{"formula": "the reactant complex of the gas-phase oxidative addition NiCl2 + HBr → NiHBrCl2", "case": "triplet", "xc": "ωB97X-D3(BJ)", "Br–H separation for the bond that undergoes scission in the reaction [angstrom]": 1.43, "Br–H Mayer BO (bond cleaved in the reaction)": 0.95, "Ni–Br separation for the bond created by the reaction [angstrom]": 2.53, "Mayer bond order of the Ni–Br bond formed in the reaction": 0.42, "Ni–H separation for the bond created by the reaction [angstrom]": 2.95, "Mayer bond order of the Ni–H bond formed in the reaction": 0.00}